| crystal | symmetry | case | functional | E_form [eV] |
|---|---|---|---|---|
| CsCl-type LiHg | Pm-3m | neutral H interstitial, 32-atom cell, Li-rich | r²SCAN | 0.55 |